{"compound": "Li8SiO6", "space_group": "P63cm", "method": "r2SCAN shifted to the HSE06 gap", "onset of direct absorption at 1 per μm [eV]": 6.52, "calculated onset above band gap [eV]": 0.06, "onset of direct absorption at 10 per μm [eV]": 7.80, "direct absorption at 589 nm [per μm]": 0.00, "efficiency of an ideal solar cell 0.5 μm thick by direct absorption [%]": 0.0}
{"compound": "NaLiB2N2H10", "space_group": "P-1, #2", "method": "r2SCAN shifted to the HSE06 gap", "onset of direct absorption at 1 per μm [eV]": 6.01, "calculated onset above band gap [eV]": 0.45, "onset of direct absorption at 10 per μm [eV]": 7.13, "direct absorption at 589 nm [per μm]": 0.00, "efficiency of an ideal solar cell 0.5 μm thick by direct absorption [%]": 0.0}
{"compound": "Ba6Y2Al4O15", "space_group": "P2/c, #13", "method": "r2SCAN shifted to the HSE06 gap", "onset of direct absorption at 1 per μm [eV]": 5.84, "calculated onset above band gap [eV]": 0.29, "onset of direct absorption at 10 per μm [eV]": 6.65, "direct absorption at 589 nm [per μm]": 0.00, "efficiency of an ideal solar cell 0.5 μm thick by direct absorption [%]": 0.0}
{"compound": "clinopyroxene CaMgGe2O6", "method": "r2SCAN shifted to the HSE06 gap", "onset of direct absorption at 1 per μm [eV]": 4.76, "calculated onset above band gap [eV]": 0.20, "onset of direct absorption at 10 per μm [eV]": 5.85, "direct absorption at 589 nm [per μm]": 0.00, "efficiency of an ideal solar cell 0.5 μm thick by direct absorption [%]": 0.0}
{"compound": "RbCaUCl6", "space_group": "P-31c", "method": "r2SCAN+U shifted to the HSE06 gap", "onset of direct absorption at 1 per μm [eV]": 3.37, "calculated onset above band gap [eV]": 0.00, "onset of direct absorption at 10 per μm [eV]": 3.71, "direct absorption at 589 nm [per μm]": 0.00, "efficiency of an ideal solar cell 0.5 μm thick by direct absorption [%]": 1.5}
{"compound": "Na6NpO6", "space_group": "R-3, #148", "method": "r2SCAN shifted to the HSE06 gap", "onset of direct absorption at 1 per μm [eV]": 5.33, "calculated onset above band gap [eV]": 1.05, "onset of direct absorption at 10 per μm [eV]": 5.45, "direct absorption at 589 nm [per μm]": 0.00, "efficiency of an ideal solar cell 0.5 μm thick by direct absorption [%]": 0.0}
{"compound": "Cs2B2S7", "space_group": "C2/c, #15", "method": "r2SCAN+rVV10 shifted to the HSE06 gap", "onset of direct absorption at 1 per μm [eV]": 3.98, "calculated onset above band gap [eV]": 0.11, "onset of direct absorption at 10 per μm [eV]": 4.56, "direct absorption at 589 nm [per μm]": 0.00, "efficiency of an ideal solar cell 0.5 μm thick by direct absorption [%]": 0.0}
{"compound": "NaYbAs2O7", "space_group": "C2, #5", "method": "r2SCAN shifted to the HSE06 gap", "onset of direct absorption at 1 per μm [eV]": 5.21, "calculated onset above band gap [eV]": 0.00, "onset of direct absorption at 10 per μm [eV]": 9.38, "direct absorption at 589 nm [per μm]": 0.00, "efficiency of an ideal solar cell 0.5 μm thick by direct absorption [%]": 0.0}
{"compound": "C24H28N2O6", "space_group": "P-1, #2", "method": "r2SCAN+rVV10 shifted to the HSE06 gap", "onset of direct absorption at 1 per μm [eV]": 3.61, "calculated onset above band gap [eV]": 0.05, "onset of direct absorption at 10 per μm [eV]": 4.52, "direct absorption at 589 nm [per μm]": 0.00, "efficiency of an ideal solar cell 0.5 μm thick by direct absorption [%]": 0.5}
{"compound": "Cs3Mg2CdCl9", "space_group": "P-3m1, #164", "method": "r2SCAN+rVV10 shifted to the HSE06 gap", "onset of direct absorption at 1 per μm [eV]": 4.92, "calculated onset above band gap [eV]": 0.29, "onset of direct absorption at 10 per μm [eV]": 7.36, "direct absorption at 589 nm [per μm]": 0.00, "efficiency of an ideal solar cell 0.5 μm thick by direct absorption [%]": 0.0}
{"compound": "AlPNCl5", "space_group": "P-1", "method": "r2SCAN+rVV10 shifted to the HSE06 gap", "onset of direct absorption at 1 per μm [eV]": 5.57, "calculated onset above band gap [eV]": 0.07, "onset of direct absorption at 10 per μm [eV]": 5.83, "direct absorption at 589 nm [per μm]": 0.00, "efficiency of an ideal solar cell 0.5 μm thick by direct absorption [%]": 0.0}
{"compound": "ZnNiTiO4", "space_group": "P4_122, #91", "method": "r2SCAN+U shifted to the HSE06 gap", "onset of direct absorption at 1 per μm [eV]": 4.06, "calculated onset above band gap [eV]": 0.19, "onset of direct absorption at 10 per μm [eV]": 4.45, "direct absorption at 589 nm [per μm]": 0.00, "efficiency of an ideal solar cell 0.5 μm thick by direct absorption [%]": 0.0}
{"compound": "Cs3Y(PO4)2", "space_group": "P21", "method": "r2SCAN shifted to the HSE06 gap", "onset of direct absorption at 1 per μm [eV]": 7.04, "calculated onset above band gap [eV]": 0.78, "onset of direct absorption at 10 per μm [eV]": 7.47, "direct absorption at 589 nm [per μm]": 0.00, "efficiency of an ideal solar cell 0.5 μm thick by direct absorption [%]": 0.0}
{"compound": "sodium gallium hydride", "space_group": "Cmcm, #63", "method": "r2SCAN shifted to the HSE06 gap", "onset of direct absorption at 1 per μm [eV]": 6.22, "calculated onset above band gap [eV]": 0.29, "onset of direct absorption at 10 per μm [eV]": 6.50, "direct absorption at 589 nm [per μm]": 0.00, "efficiency of an ideal solar cell 0.5 μm thick by direct absorption [%]": 0.0}
{"compound": "KLi2SbI6", "space_group": "R-3", "method": "r2SCAN shifted to the HSE06 gap + spin-orbit coupling", "onset of direct absorption at 1 per μm [eV]": 3.05, "calculated onset above band gap [eV]": 0.07, "onset of direct absorption at 10 per μm [eV]": 3.05, "direct absorption at 589 nm [per μm]": 0.00, "efficiency of an ideal solar cell 0.5 μm thick by direct absorption [%]": 3.9}
{"compound": "Na5Al(PO4)2F2", "space_group": "P-3, #147", "method": "r2SCAN shifted to the HSE06 gap", "onset of direct absorption at 1 per μm [eV]": 7.88, "calculated onset above band gap [eV]": 1.20, "onset of direct absorption at 10 per μm [eV]": 8.51, "direct absorption at 589 nm [per μm]": 0.00, "efficiency of an ideal solar cell 0.5 μm thick by direct absorption [%]": 0.0}
{"compound": "BaYbI4", "space_group": "P2/m", "method": "r2SCAN+rVV10 shifted to the HSE06 gap", "onset of direct absorption at 1 per μm [eV]": 2.85, "calculated onset above band gap [eV]": 0.06, "onset of direct absorption at 10 per μm [eV]": 6.53, "direct absorption at 589 nm [per μm]": 0.00, "efficiency of an ideal solar cell 0.5 μm thick by direct absorption [%]": 6.4}
{"compound": "PuTaO4", "space_group": "P2/c", "method": "r2SCAN shifted to the HSE06 gap", "onset of direct absorption at 1 per μm [eV]": 3.16, "calculated onset above band gap [eV]": 0.06, "onset of direct absorption at 10 per μm [eV]": 3.96, "direct absorption at 589 nm [per μm]": 0.00, "efficiency of an ideal solar cell 0.5 μm thick by direct absorption [%]": 2.8}
{"compound": "C7H8O9PbS", "space_group": "P-1", "method": "r2SCAN+rVV10 shifted to the HSE06 gap", "onset of direct absorption at 1 per μm [eV]": 4.34, "calculated onset above band gap [eV]": 0.07, "onset of direct absorption at 10 per μm [eV]": 4.42, "direct absorption at 589 nm [per μm]": 0.00, "efficiency of an ideal solar cell 0.5 μm thick by direct absorption [%]": 0.0}
{"compound": "Rb3TiBr6", "space_group": "P21/c", "method": "r2SCAN+U+rVV10 shifted to the HSE06 gap", "onset of direct absorption at 1 per μm [eV]": 2.79, "calculated onset above band gap [eV]": 0.04, "onset of direct absorption at 10 per μm [eV]": 4.15, "direct absorption at 589 nm [per μm]": 0.00, "efficiency of an ideal solar cell 0.5 μm thick by direct absorption [%]": 1.5}
{"compound": "C4H26B14N4O26", "space_group": "P-1", "method": "r2SCAN+rVV10 shifted to the HSE06 gap", "onset of direct absorption at 1 per μm [eV]": 8.18, "calculated onset above band gap [eV]": 0.56, "onset of direct absorption at 10 per μm [eV]": 8.75, "direct absorption at 589 nm [per μm]": 0.00, "efficiency of an ideal solar cell 0.5 μm thick by direct absorption [%]": 0.0}
{"compound": "LiCaOCl", "space_group": "P63mc", "method": "r2SCAN shifted to the HSE06 gap", "onset of direct absorption at 1 per μm [eV]": 6.06, "calculated onset above band gap [eV]": 0.33, "onset of direct absorption at 10 per μm [eV]": 6.92, "direct absorption at 589 nm [per μm]": 0.00, "efficiency of an ideal solar cell 0.5 μm thick by direct absorption [%]": 0.0}
{"compound": "potassium sodium hexafluorosilicate", "space_group": "Pnma, #62", "method": "r2SCAN shifted to the HSE06 gap", "onset of direct absorption at 1 per μm [eV]": 10.35, "calculated onset above band gap [eV]": 0.73, "onset of direct absorption at 10 per μm [eV]": 10.72, "direct absorption at 589 nm [per μm]": 0.00, "efficiency of an ideal solar cell 0.5 μm thick by direct absorption [%]": 0.0}
{"compound": "Mg2(BO3)F", "space_group": "Pnma", "method": "r2SCAN shifted to the HSE06 gap", "onset of direct absorption at 1 per μm [eV]": 6.90, "calculated onset above band gap [eV]": 0.37, "onset of direct absorption at 10 per μm [eV]": 8.60, "direct absorption at 589 nm [per μm]": 0.00, "efficiency of an ideal solar cell 0.5 μm thick by direct absorption [%]": 0.0}